First-principles data

Crystal  Space group  Method  ΔE$_f$ [eV/atom]
SrCu  R-3m  vdW-DF2  -0.26